DFT results

formula	symmetry	case	method	computed energy band gap [eV]	observed
NaHS	P21/m	-	HSE	4.46	-
Ga4P3As	Amm2	at a pressure of 1.5 GPa	GGA-PBE	1.23	GaP0.75As0.25 (alloy, F-43m): band gap 2.12 eV (300 K, indirect, single-crystal epitaxial film, optical measurement)